Computed values

Formula	Space group	System	Method	Remark	Result
silicon (100)-(2×1) with a single fluorine on each dimer atom	-	etch step (*Ge)(*Si)SiF2 → the surface without it + SiF2(g) (SiF2 leaving; once the site has reacted with 1 F2; Ge in place of one of the site's Si neighbours), lateral cell area of 1.18 nm²	RPBE//r2SCAN+rVV10	r2SCAN+rVV10 missed its lab check on desorption	reaction energy (to the separated products) 1.73 eV; desorption energy of the gaseous product -0.14 eV
amorphous Al2O3 with 7.2 OH per nm²	-	Mo(CO)6 adsorbed on a full inhibitor layer of butyl(dimethylamino)dimethylsilane (bound by SiMe2(nBu)(NMe2) + H* → SiC6H15* + C2H7N; 2.7 per nm²), less one molecule per cell,, 1.11 nm² cell	r2SCAN+rVV10	not checked against measurements; one patch of a glass that a learned potential made; the reference layer relaxed to a lower form; the slab has a lower form	molecular adsorption energy (negative if bound) -0.47 eV
gaseous GeHBr	-	name: bromogermylene	B2GP-PLYP-D3(BJ)//ωB97X-D3(BJ)	not checked against measurements	adiabatic ionization energy 9.13 eV; vertical electron affinity 1.17 eV; adiabatic electron affinity 1.35 eV; anion vertical detachment energy 1.47 eV
H-terminated Ge(001)-(2×1) except at the reaction site	-	reaction SiH4(g) → SiH3* + H* (dissociative adsorption) at the two atoms of one dimer (bare Ge and bare Ge), 2.56 nm² slab cell	transition-state theory on r2SCAN+rVV10	this method missed its lab check on barriers	log10 of the rate of crossing the barrier in s⁻¹ (from the gas at 1 Torr, per free site, 300 °C) 1.1; log10 of the rate of crossing the barrier in s⁻¹ (from the gas at 1 Torr, per free site, 400 °C) 1.4; log10 of the rate of crossing the barrier in s⁻¹ (from the gas at 1 Torr, per free site, 500 °C) 1.7; log10 of the rate constant of crossing the barrier in s⁻¹ (from the adsorbed state, 300 °C) 7.9; log10 of the rate constant of crossing the barrier in s⁻¹ (from the adsorbed state, 400 °C) 8.5; log10 of the rate constant of crossing the barrier in s⁻¹ (from the adsorbed state, 500 °C) 9.0
Ti2CN	I41/amd	Si migration by the vacancy mechanism, an ordered alloy, on Ti's site, paired with a vacancy of Ti	RPBE on r2SCAN geometries	not checked against measurements; activation energies built on it missed their lab check	migration barrier (along [100]) 3.68 eV; upper bound on the migration barrier (in all three dimensions) 3.71 eV; top of the highest hop in which the guest moves (above the lowest guest-vacancy pair) 1.46 eV
gaseous methoxo(methyl)bis(methylcyclopentadienyl)zirconium (Zr(MeCp)2Me(OMe))	-	Zr atom (bonded to O and 11 C), isolated molecule	r2SCAN ΔSCF on r2SCAN+rVV10 geometries	its lab check passed, but lacked some of these elements; its calibration, in a metal, may not carry over; less sure for a transition metal in a compound	core-level Zr 3d5/2 binding energy (from the vacuum level, calibrated to one measured line) 185.80 eV
aqueous Si-Ge scission with HF2⁻ as the etching species (Si(GeH3)2(OH)-GeH3 cluster for SiGe)	-	3 added explicit waters, c(etchant) = 1 mol/L, along the associative path	LC-ωPBE-D3(BJ)/SMD//B3LYP-D4	this method missed its lab check	Gibbs energy of the reactant complex relative to the separated reactants (25 °C) 23.2 kJ/mol; Gibbs energy of the first transition state relative to the separated reactants (Si-F forms and 2 H transfers, 25 °C) 62.6 kJ/mol; Gibbs energy of the first intermediate relative to the separated reactants (adduct, 25 °C) 50.3 kJ/mol; Gibbs energy of the second transition state relative to the separated reactants (Si-Ge breaks, 25 °C) 79.4 kJ/mol; Gibbs energy of the third intermediate relative to the separated reactants (with the bond broken and a new group on the center, 25 °C) 83.4 kJ/mol; Gibbs energy of the fourth transition state relative to the separated reactants (H transfer, 25 °C) 84.9 kJ/mol
ordered Hf0.5Zr0.5O2	#7	oxygen–hydrogen complex (O_i–H_i), atomically ordered alloy, global-minimum geometry for each charge state q	HSE06 hybrid DFT	not checked against measurements	relaxation volume (charge -3, Fermi level at the valence band top) 11.1 Å³; relaxation volume (charge -3, Fermi level at the conduction band bottom) 5.8 Å³; slope of the formation energy with tensile biaxial strain in the (001) plane (charge -3, Fermi level at the valence band top) -84 meV/%; slope of the formation energy with tensile strain under uniaxial stress along [100] (charge -3, Fermi level at the valence band top) 66 meV/%
Ru(0001), with a quarter layer of O in hcp hollows (2×2)	-	C atom (bonded to 2 H, C and Ga; one of 3 alike) of intact adsorbed GaEt3, coverage 0.99 per nm²	RPBE ΔSCF on r2SCAN+rVV10 geometries	its lab check passed, but had no case like this; at best metastable, as a reacted form is lower	core-level C 1s binding energy (from the Fermi level, calibrated to one measured line) 283.26 eV
Al substituting for Rh at the asymmetric 52.2° grain boundary (3 -4 0)/(2 -11 10) (Σ75) in CsCl-type RhAl	-	lowest arrangement found, 6.01 antisite atoms per nm²	PBEsol + Landauer transport	the same calculation in r2SCAN missed its lab check on pure metals' clean boundaries	specific resistance 4.58 fΩ m²; mean electron reflection probability (incident from the (3 -4 0) grain) 66.3 %; mean electron reflection probability (incident from the (2 -11 10) grain) 66.1 %; Landauer conductance per area 0.1445 ×10¹⁵ S/m²
gaseous Ir(iPr-amd)⁻	-	doublet, rearranged, anion of: (N,N'-diisopropylacetamidinato)iridium	PBE0-D3(BJ)//ωB97X-D3(BJ)	a ground state's spin is unsure	electronic energy of the quartet relative to the doublet 0.01 eV
elementary step AlClF2* → AlClF* + F* on the Al-terminated (110) surface of γ-TiAl	-	-	rev-vdW-DF2	-	Al-F distance in the transition state (breaking bond) 3.25 Å; magnitude of the transition state's imaginary frequency (rigid slab) 115 cm-1; net Bader charge on the adsorbate in the transition state -1.66 e; zero-point correction to the forward barrier -0.02 eV
non-crystalline Si3N4 with 4.3 surface NH2 and 4.3 surface NH per square nanometer	-	reaction [C2H3O2]* + Mo(C6H6)2 → [C2H3O2]Mo(C6H6)* + C6H6 at a full inhibitor layer of acetic acid (bound by AcOH + NH2* → C2H3O2* + NH3; 4.3 per nm²), less one molecule per cell,, lateral cell area: 1.16 nm²	ωB97M-V//r2SCAN+rVV10	not checked against measurements; a structure isn't fully relaxed; from a constrained structure, not a true saddle; its edge-sharing tetrahedra may be unusually reactive; one patch of a glass that a learned potential made; the slab has a lower form; the true top may be higher	transition-state energy (relative to the separated reactants) -0.19 eV
wurtzite GaN	#186	substitutional zirconium on the gallium site (ZrGa), charge +1, atom: N with 3 Ga at 1.97 Å and 1 Zr at 2.06 Å, 2.1 Å from the defect	PBEsol ΔSCF on r2SCAN geometries	such values missed their lab check	core-level N 1s binding-energy shift (relative to the perfect crystal) 0.36 eV
gaseous AlMe2(OiPr)	-	name: isopropoxodimethylaluminium (DMAI)	binary-encounter-Bethe (BEB) theory on Hartree-Fock orbitals with an ωB97M-V threshold	not checked against measurements	electron-impact ionization rate coefficient (Maxwellian electrons, kT = 2 eV) 3e-16 m³/s; electron-impact ionization rate coefficient (Maxwellian electrons, kT = 3 eV) 2.8e-15 m³/s; electron-impact ionization rate coefficient (Maxwellian electrons, kT = 5 eV) 2e-14 m³/s; electron-impact ionization rate coefficient (Maxwellian electrons, kT = 10 eV) 1.2e-13 m³/s
a-In–Ga–Zn–O with cation ratio In:Ga:Zn = 3:1:2	-	O atom (neighbours Zn at 1.99 Å (which has 4 O), In at 2.14 Å (5 O), In at 2.30 Å (5 O), In at 2.39 Å (4 O); 2.97 Å from the defect) at an O vacancy (charge 0; the missing O was bonded to 3 In and 1 Zn; nearest metals Zn at 1.5 Å, In at 2.0 Å, In at 2.4 Å, In at 2.7 Å and In at 3.4 Å)	HSE06 ΔSCF on r2SCAN geometries	not checked against measurements; a learned potential made the glass; includes a lasting rearrangement of the glass	core-level O 1s binding-energy shift (relative to its element's mean in the defect-free film) -0.50 eV